With RPBE, we obtain for F diffusion along the Σ17 (530)[001] symmetric tilt grain boundary in bcc W (remark: the same calculation in r2SCAN missed its lab check) a sum of migration energy along [001] and any defect formation energy of 0.62 eV, a sum of migration energy along [3$\bar{5}$0] and any defect formation energy of 1.68 eV, an activation energy difference relative to bulk diffusion, along the easiest direction of -0.52 eV and a segregation-corrected activation energy difference, Q$_{gb}$ + E$_{seg}$ − Q$_{bulk}$ (easiest direction) of -3.32 eV.